Computed values

Calculations on InAlO3 (indium aluminum oxide) (space group #8) with GGA-PBE (remark: doubtful) yield a harmonic average of the effective mass of holes over crystal directions of 2.800 m_e.
Calculations on Al2NP(11-20) (space group #156) (thickness t = 8.6 Å) with HSE yield an ionization energy of 5.50 eV.
Calculations on the (100) surface of PdPtGe2 (space group Pmn21) (5.5 Å film) with PET-OMAD-S (machine-learned potential) yield an E_surf of 1.33 J m⁻².
With GGA-PBEsol, we obtain for a neutral vacancy on the N sublattice (next to 2 Nb and 4 Ti) in CNNbTi (space group #119) (periodic cell with 32 atoms) a mean density of states in a window of roughly ±0.4 eV centred on EF of 0.357 states/eV per atom.
With GFN1-xTB (tight binding), we obtain for Si4Ge3C (space group P-43m) a volume of 19.5 Å^3/atom.
Calculations on a (110) film of MgZnO2 (magnesium zinc oxide) (~8 Å thick ({100} of the parent cubic lattice)) with HSE06@PBE yield an ionization energy of 5.87 eV.
Calculations on WMoSe4 (tungsten molybdenum selenide) (space group #12) with PBE+D3(BJ) yield a volume of 19.8 Å^3/atom.
Calculations on La4N2Se3 (space group Pnnm) with GGA-PBEsol (remark: doubtful: it includes the strain energy of another functional's geometry) yield a formation enthalpy of -1.87 eV/atom.